Compound & Symmetry & System & Method & Remark & Result \\
\hline
SrSnTeO₆(11-20) & P312 & t_film = 8.0 Å & HISS+SOC & - & E_vac − E_CBM 4.29 eV \\
Ag₄Cu(101) & I4/m & t_film = 10.0 Å & DFT-LDA & doubtful: it includes the strain energy of another functional's geometry & specific surface energy 1.49 J m⁻² \\
CsRb2MgBr5 & Immm & (100) surface, 10.5 Å film & HISS & doubtful: it includes the strain energy of another functional's geometry & specific surface energy 0.15 J m⁻² \\
PdAgF₄ & P2₁/c & - & r²SCAN & - & DOS within ~0.4 eV of EF 0.355 states/eV per atom \\